crystal & space group & theory & hole mass (harmonic mean over directions) [m_e] \\
\hline
YGeNO2 & Imma & BLYP & 0.740 \\